Calculated properties

formula	space group	theory	average Bader volume of Zr [Å^3]	average Bader volume of Rh [Å^3]	average Bader volume of P [Å^3]
ZrRhP	P21/m, monoclinic	r2SCAN meta-GGA	12.9	16.6	16.5